Computed values

When the reaction [C5H4N]* + Ru(tmm)(CO)3 → [C5H4N]Ru(tmm)(CO)2* + CO (Ru(tmm)(CO)3 = tricarbonyl(trimethylenemethane)ruthenium) at a full inhibitor layer of pyridine (bound by pyridine → C5H4N* + ½ H2; 4.6 per nm²) on Mo(110) (clean surface) (in-plane cell area 1.54 nm², pressure of the gas 10 Pa) is calculated with transition-state theory on r2SCAN+rVV10 (remark: not checked against measurements; from a constrained structure, not a true saddle; the final products' energy is unknown; with estimated vibrations), the log10 of the net rate per site in s⁻¹ at 150 °C, ignoring competing reactions is -50.1, the log10 of the net rate per site in s⁻¹ at 250 °C, ignoring competing reactions is -41.1 and the log10 of the net rate per site in s⁻¹ at 350 °C, ignoring competing reactions is -34.9.

When the reaction [C6H5N]H* + HfCp2Cl2 → [C6H5N]Hf(C5H5)2Cl* + HCl (HfCp2Cl2 = dichlorobis(cyclopentadienyl)hafnium) at a full inhibitor layer of aniline (bound by aniline → C6H6N* + ½ H2; 2.0 per nm²) on W(110) (clean surface) (in-plane cell area 1.48 nm², pressure of the gas 10 Pa) is calculated with transition-state theory on optB88-vdW//r2SCAN+rVV10 (remark: not checked against measurements; from a constrained structure, not a true saddle; with estimated vibrations), the log10 of the net rate per site in s⁻¹ at 150 °C, ignoring competing reactions is -0.6, the log10 of the net rate per site in s⁻¹ at 250 °C, ignoring competing reactions is -0.8 and the log10 of the net rate per site in s⁻¹ at 350 °C, ignoring competing reactions is -0.9.

We ran transition-state theory on optB88-vdW//r2SCAN+rVV10 on the reaction [C5H7O2]* + Mo(CO)6 → [C5H7O2]Mo(CO)5* + CO at a full inhibitor layer of acetylacetone (enol) (bound by Hacac + NH2* → C5H7O2* + NH3; 3.4 per nm²) on amorphous Si3N4 with 4.3 NH2 and 4.3 NH per nm² (1.16 nm² cell, gas at 10 Pa) (remark: not checked against measurements; its edge-sharing tetrahedra may be unusually reactive; one patch of a glass that a learned potential made; the slab has a lower form; with estimated vibrations) and found that its log10 of the net rate per site in s⁻¹ at 150 °C, ignoring competing reactions is -5.9, its log10 of the net rate per site in s⁻¹ at 250 °C, ignoring competing reactions is -4.7 and its log10 of the net rate per site in s⁻¹ at 350 °C, ignoring competing reactions is -3.8.

We ran transition-state theory on rev-vdW-DF2//r2SCAN+rVV10 on the reaction SiMe3(NMe2) → C5H14NSi* + H* (by C-H scission, on the surface's metal atoms; SiMe3(NMe2) = (dimethylamino)trimethylsilane) on Cu(100), with half a layer of Cl in fourfold hollows (c(2×2)) (in-plane cell area 1.01 nm², pressure of the gas 10 Pa) (remark: this method missed its lab check on sticking probabilities; assumes that the H is carried off) and found that its log10 of the net rate per site in s⁻¹ at 150 °C, ignoring competing reactions is -12.5, its log10 of the net rate per site in s⁻¹ at 250 °C, ignoring competing reactions is -10.4, its log10 of the net rate per site in s⁻¹ at 350 °C, ignoring competing reactions is -8.9 and its log10 of the net rate per site in s⁻¹ at 450 °C, ignoring competing reactions is -7.9.

We ran transition-state theory on rev-vdW-DF2//r2SCAN+rVV10 on the reaction HfCl4 → HfCl3* + Cl* at a full inhibitor layer of pyridine (bound by pyridine → pyridine*; 2.5 per nm²) on Ru(0001) (clean surface) (in-plane cell area 1.57 nm², pressure of the gas 10 Pa) (remark: not checked against measurements; the inhibitors move aside, over an unknown barrier; the product can fall back, so it assumes a further step that takes 1 s; with estimated vibrations) and found that its log10 of the net rate per site in s⁻¹ at 150 °C, ignoring competing reactions is 4.1, its log10 of the net rate per site in s⁻¹ at 250 °C, ignoring competing reactions is 2.2 and its log10 of the net rate per site in s⁻¹ at 350 °C, ignoring competing reactions is -0.2.

When the reaction C5H13O2Si* + H2 → C5H14O2Si + H* at a full inhibitor layer of trimethoxy(propyl)silane (bound by Si(nPr)(OMe)3 + H* → SiC5H13O2* + CH4O; 2.8 per nm²) on amorphous SiO₂ with 4.1 OH/nm² (in-plane cell area 1.45 nm², pressure of the gas 10 Pa) is calculated with transition-state theory on rev-vdW-DF2//r2SCAN+rVV10 (remark: r2SCAN+rVV10 missed its lab check on layers' densities and losses; one patch of a glass that a learned potential made; the loss may only thin the layer; the slab has a lower form), the log10 of the net rate per site in s⁻¹ at 150 °C, ignoring competing reactions is -28.4, the log10 of the net rate per site in s⁻¹ at 250 °C, ignoring competing reactions is -22.6, the log10 of the net rate per site in s⁻¹ at 350 °C, ignoring competing reactions is -18.6 and the log10 of the net rate per site in s⁻¹ at 450 °C, ignoring competing reactions is -15.8.

We ran transition-state theory on optB88-vdW//r2SCAN+rVV10 on the reaction SiMe2(NMe2)2 → SiMe2(NMe2)* + NMe2* (SiMe2(NMe2)2 = bis(dimethylamino)dimethylsilane) on amorphous HfO2 with 6.7 OH per nm² (1.19 nm² cell, gas at 10 Pa) (remark: r2SCAN+rVV10 missed its lab check on sticking probabilities; one patch of a glass that a learned potential made; other bonds change too; the product can fall back, so it assumes a further step that takes 1 s; with estimated vibrations) and found that its log10 of the net rate per site in s⁻¹ at 150 °C, ignoring competing reactions is -9.3, its log10 of the net rate per site in s⁻¹ at 250 °C, ignoring competing reactions is -10.9, its log10 of the net rate per site in s⁻¹ at 350 °C, ignoring competing reactions is -12.1 and its log10 of the net rate per site in s⁻¹ at 450 °C, ignoring competing reactions is -12.9.

When the reaction MoCl5 → MoCl4* + Cl* at a full inhibitor layer of (dimethylamino)trimethylsilane (bound by SiMe3(NMe2) + H* → SiC3H9* + C2H7N; 3.0 per nm²), less one molecule per cell, on hydroxylated monoclinic ZrO2(-111), with 4.5 bridging OH per nm² (1.33 nm² cell, gas at 10 Pa) is calculated with transition-state theory on optB88-vdW//r2SCAN+rVV10 (remark: not checked against measurements; other bonds change too; the product can fall back, so it assumes a further step that takes 1 s; with estimated vibrations), the log10 of the net rate per site in s⁻¹ at 250 °C, ignoring competing reactions is -0.9, the log10 of the net rate per site in s⁻¹ at 400 °C, ignoring competing reactions is -0.9 and the log10 of the net rate per site in s⁻¹ at 550 °C, ignoring competing reactions is -2.9.

When the reaction SiH3(nBu) → SiH2(nBu)* + H* (SiH3(nBu) = butylsilane) on bare TiN(100) (1.16 nm² cell, gas at 10 Pa) is calculated with transition-state theory on r2SCAN+rVV10 (remark: this method missed its lab check on sticking probabilities; assumes that the H is carried off), the log10 of the net rate per site in s⁻¹ at 150 °C, ignoring competing reactions is 1.6, the log10 of the net rate per site in s⁻¹ at 250 °C, ignoring competing reactions is 1.2, the log10 of the net rate per site in s⁻¹ at 350 °C, ignoring competing reactions is 0.9 and the log10 of the net rate per site in s⁻¹ at 450 °C, ignoring competing reactions is 0.7.

When the reaction O-[C4H11Si]* + MoCl5 → O-MoCl4* + [C4H11Si]Cl at a full inhibitor layer of butylsilane (bound by SiH3(nBu) + H* → SiC4H11* + H2; 2.7 per nm²) on amorphous Al2O3 with 7.2 OH per nm² (1.11 nm² cell, gas at 10 Pa) is calculated with transition-state theory on HSE06-D3(BJ)//r2SCAN+rVV10 (remark: not checked against measurements; an unconfirmed saddle; one patch of a glass that a learned potential made; the separated products may be too high; the slab has a lower form; with estimated vibrations), the log10 of the net rate per site in s⁻¹ at 250 °C, ignoring competing reactions is 3.7, the log10 of the net rate per site in s⁻¹ at 400 °C, ignoring competing reactions is 2.7 and the log10 of the net rate per site in s⁻¹ at 550 °C, ignoring competing reactions is 1.9.

When the reaction [C5H7O2]* + Ru(EtCp)2 → EtCp* + [C5H7O2]Ru(EtCp)* (Ru(EtCp)2 = bis(ethylcyclopentadienyl)ruthenium) at a full inhibitor layer of acetylacetone (enol) (bound by Hacac + OH* → C5H7O2* + H2O; 3.1 per nm²) on amorphous Ta₂O₅ with 4.7 OH/nm² (in-plane cell area 1.27 nm², pressure of the gas 10 Pa) is calculated with transition-state theory on optB88-vdW//r2SCAN+rVV10 (remark: not checked against measurements; a higher saddle may lie on the way; crowded by its periodic images; from a constrained structure, not a true saddle; one patch of a glass that a learned potential made; the constraint may raise the top; the product can fall back, so it assumes a further step that takes 1 s; the slab has a lower form; with estimated vibrations), the log10 of the net rate per site in s⁻¹ at 150 °C, ignoring competing reactions is -42.4, the log10 of the net rate per site in s⁻¹ at 250 °C, ignoring competing reactions is -37.2 and the log10 of the net rate per site in s⁻¹ at 350 °C, ignoring competing reactions is -33.7.